DFT results

compound, symmetry, functional, result
NiIrO4, Cmmm, HSE06, electron mass in the lightest direction 0.52 m_e; electron mass in the heaviest direction 9.0 m_e; electron density of states mass 2.2 m_e; effective density of conduction states at 300 K 8.1e+19 per cm³; hole mass 1.3 m_e; hole mass in the lightest direction 0.96 m_e
Se3Ti2, "R-3, rhombohedral", HSE06, electron mass in the lightest direction 0.75 m_e; electron mass in the heaviest direction 3.9 m_e; electron density of states mass 1.9 m_e; effective density of conduction states at 300 K 6.7e+19 per cm³; hole mass 0.82 m_e; hole mass in the lightest direction 0.76 m_e
AgTaS3, Cmcm, HSE06 + SOC, electron mass in the lightest direction 0.39 m_e; electron mass in the heaviest direction 0.58 m_e; electron density of states mass 0.48 m_e; effective density of conduction states at 300 K 8.3e+18 per cm³; hole mass 0.43 m_e; hole mass in the lightest direction 0.21 m_e
InAsTe3, P21/m, HSE06 + SOC, electron mass in the lightest direction 0.12 m_e; electron mass in the heaviest direction 0.67 m_e; electron density of states mass 0.25 m_e; effective density of conduction states at 300 K 3.1e+18 per cm³
Cr2(PO4)3, R-3, HSE06, electron mass in the lightest direction 1.9 m_e; electron mass in the heaviest direction 26 m_e; electron density of states mass 4.4 m_e; effective density of conduction states at 300 K 2.4e+20 per cm³; hole mass 5.0 m_e; hole mass in the lightest direction 3.5 m_e
Gd3Bi2O8, Cm, HSE06, electron mass in the lightest direction 0.61 m_e; electron mass in the heaviest direction 4.3 m_e; electron density of states mass 1.6 m_e; effective density of conduction states at 300 K 5.3e+19 per cm³; hole mass 1.5 m_e; hole mass in the lightest direction 0.61 m_e
Ag3SbSe4, I-42m, HSE06 + SOC, electron mass in the lightest direction 0.085 m_e; electron mass in the heaviest direction 0.090 m_e; electron density of states mass 0.076 m_e; effective density of conduction states at 300 K 5.3e+17 per cm³; hole mass 0.70 m_e; hole mass in the lightest direction 0.65 m_e
Cu2HgSSe3Sn, "Cm, monoclinic", HSE06 + SOC, electron mass in the lightest direction 0.069 m_e; electron mass in the heaviest direction 0.081 m_e; electron density of states mass 0.067 m_e; effective density of conduction states at 300 K 4.4e+17 per cm³; hole mass 0.77 m_e; hole mass in the lightest direction 0.51 m_e